DFT results

| formula | functional | result |
|---|---|---|
| AlP0.3125As0.6875/Ga0.0625Al0.9375As, pseudomorphic on GaAs(001) | HSE06 + spin-orbit coupling | CBO (Ga0.0625Al0.9375As relative to AlP0.3125As0.6875) 0.183 eV; VBO (AlP0.3125As0.6875 relative to Ga0.0625Al0.9375As) -0.144 eV; calculated bandgap of AlP0.3125As0.6875 1.930 eV; calculated bandgap of Ga0.0625Al0.9375As 1.968 eV |
| InP0.125As0.875/GaSb, pseudomorphic on GaSb(001) | HSE06 + spin-orbit coupling | CBO (GaSb relative to InP0.125As0.875) 0.823 eV; VBO (InP0.125As0.875 relative to GaSb) -0.578 eV; calculated bandgap of InP0.125As0.875 0.344 eV; calculated bandgap of GaSb 0.589 eV |